Simulation summary

DFT-r2SCAN run on (110) Zr2NbRh surface [P4/mmm, No. 123], 7.0 Å film finished: average distance from each atom to its closest neighbor = 2.800 Å, slab thickness d between the centres of the outermost atoms = 4.676 Å, closest atom–atom distance = 2.675 Å
DFT-r2SCAN run on (100) YNbAsO surface [P4/nmm, No. 129], 5.9 Å film finished: average distance from each atom to its closest neighbor = 2.375 Å, slab thickness d between the centres of the outermost atoms = 4.210 Å, closest atom–atom distance = 2.146 Å
DFT-r2SCAN run on (10-10) Mg2HfPt3 surface [P-3m1, No. 164], 11.8 Å film finished: average distance from each atom to its closest neighbor = 2.670 Å, slab thickness d between the centres of the outermost atoms = 10.46 Å, closest atom–atom distance = 2.554 Å
DFT-r2SCAN run on Au2Cu8Ge [C2/m], (100) surface, 12.6 Å film finished: average distance from each atom to its closest neighbor = 2.525 Å, slab thickness d between the centres of the outermost atoms = 10.63 Å, closest atom–atom distance = 2.498 Å
DFT-r2SCAN run on AgCu3Al2 [P3m1], (11-20) surface, 8.2 Å film finished: average distance from each atom to its closest neighbor = 2.499 Å, slab thickness d between the centres of the outermost atoms = 7.308 Å, closest atom–atom distance = 2.419 Å
DFT-r2SCAN run on NbPdZn2 [P4/mmm], (110) surface, 4.1 Å film finished: average distance from each atom to its closest neighbor = 2.616 Å, slab thickness d between the centres of the outermost atoms = 2.107 Å, closest atom–atom distance = 2.578 Å
DFT-HSE06 run on ScGaN2 [R-3m], (10-10) surface, 4.5 Å film finished: average distance from each atom to its closest neighbor = 1.922 Å, slab thickness d between the centres of the outermost atoms = 4.399 Å, closest atom–atom distance = 1.744 Å
DFT-PBEsol run on (110) Ir5CoAl4 surface [P4/mmm, No. 123], 6.3 Å film finished: average distance from each atom to its closest neighbor = 2.526 Å, slab thickness d between the centres of the outermost atoms = 4.476 Å, closest atom–atom distance = 2.457 Å
r2SCAN+rVV10 run on MgTeMoO6 [P21212], sheet, 2 layers finished: average distance from each atom to its closest neighbor = 1.841 Å, thickness t measured between outermost atomic centres = 16.37 Å, average interlayer spacing = 8.833 Å
DFT-PBEsol run on (001) CrNiP surface [Pnma, No. 62], 10.0 Å film (remark: not the ground state; doubtful) finished: average distance from each atom to its closest neighbor = 2.252 Å, slab thickness d between the centres of the outermost atoms = 8.753 Å, closest atom–atom distance = 2.175 Å
DFT-HSE06 run on (11-20) Ce2N2Se surface [P-3m1, No. 164], 7.8 Å film finished: average distance from each atom to its closest neighbor = 2.322 Å, slab thickness d between the centres of the outermost atoms = 6.148 Å, closest atom–atom distance = 2.124 Å
DFT-r2SCAN run on (110) TiNb2Mo surface [Fm-3m, No. 225], 6.8 Å film finished: average distance from each atom to its closest neighbor = 2.736 Å, slab thickness d between the centres of the outermost atoms = 4.602 Å, closest atom–atom distance = 2.645 Å
DFT-r2SCAN run on (11-20) Ni2Ag2In5Bi surface [P3m1, No. 156], 6.8 Å film finished: average distance from each atom to its closest neighbor = 2.596 Å, slab thickness d between the centres of the outermost atoms = 5.511 Å, closest atom–atom distance = 2.477 Å
DFT-r2SCAN run on (10-10) RbTlI2 surface [R-3m, No. 166], 4.3 Å film finished: average distance from each atom to its closest neighbor = 3.349 Å, slab thickness d between the centres of the outermost atoms = 4.399 Å, closest atom–atom distance = 3.111 Å
DFT-r2SCAN run on InAu2Sb [R-3m], (11-20) surface, 8.3 Å film finished: average distance from each atom to its closest neighbor = 2.765 Å, slab thickness d between the centres of the outermost atoms = 6.188 Å, closest atom–atom distance = 2.715 Å
DFT-r2SCAN run on (010) MgCoGa2 surface [P21/c, No. 14], 7.1 Å film finished: average distance from each atom to its closest neighbor = 2.416 Å, slab thickness d between the centres of the outermost atoms = 6.828 Å, closest atom–atom distance = 2.273 Å